Calculated properties

With LDA, we obtain for Li8O16Se3Te in No. 3 (remark: doubtful) a hole mass (harmonic mean over directions) of 3.143 m_e.
Calculations on ScBN2 in R3m with r²SCAN (remark: doubtful) yield a hole mass (harmonic mean over directions) of 0.724 m_e.
With GGA-PBEsol, we obtain for Ga2Al4P5As in Cm a hole mass (harmonic mean over directions) of 0.307 m_e.
Calculations on tin nitride (Sn3N4) in No. 62 with HSEsol+SOC (remark: doubtful) yield a hole mass (harmonic mean over directions) of 0.842 m_e.
With r²SCAN, we obtain for BrCl3Cs3INa2 in No. 119 (same cell size and shape as Cs3Ag2Cl3IBr) a hole mass (harmonic mean over directions) of 0.920 m_e.
Calculations on Ag2GeS3 in No. 9 (-3% (001) biaxial strain) with r²SCAN yield a hole mass (harmonic mean over directions) of 0.415 m_e, an energy relative to the unstrained cell of 10.62 meV/atom and a mean in-plane stress, positive in tension of -2.422 GPa.
Calculations on CdPb4Se5 in No. 139 with r²SCAN yield a hole mass (harmonic mean over directions) of 0.244 m_e and a median energy of the optical transitions of 2.977 eV.
With SOGGA, we obtain for AlI4O12Rb in No. 5 (remark: doubtful) a hole mass (harmonic mean over directions) of 2.658 m_e.
With r²SCAN, we obtain for γ-tellurium dioxide a hole mass (harmonic mean over directions) of 3.626 m_e.
With LDA, we obtain for HgLa2NiO6 in No. 148 (remark: doubtful) a hole mass (harmonic mean over directions) of 2.625 m_e.
Calculations on GaAl3P3As in R3m (on the lattice of GaAl3P3Sb) with GGA-PBEsol yield a hole mass (harmonic mean over directions) of 0.257 m_e, a shear modulus (Hill average) of 44.11 GPa, a Young's modulus (Hill average) of 107.1 GPa, an elastic constant C11 of 127.7 GPa and an elastic constant C12 of 33.07 GPa.
Calculations on As4Se2S3 in C2/c (-2.4% uniaxial strain along [100]) with r2SCAN+rVV10 (remark: doubtful) yield a hole mass (harmonic mean over directions) of 0.413 m_e.
With PBEsol+D3, we obtain for nitrogen (N) in No. 2 (remark: doubtful) a hole mass (harmonic mean over directions) of 5.291 m_e.
With mBJ, we obtain for ordered Ga0.875Al0.125N in No. 8 (at 8 gigapascals) a hole mass (harmonic mean over directions) of 0.730 m_e.
Calculations on AlGaO3 in C2/c (-0.8% biaxial strain in the (001) plane) with GGA-PBEsol yield a hole mass (harmonic mean over directions) of 1.972 m_e, an energy relative to the unstrained cell of 1.485 meV/atom and a mean in-plane stress, positive in tension of -2.731 GPa.
With MVS, we obtain for As2CsKSn2 in No. 156 a hole mass (harmonic mean over directions) of 0.439 m_e.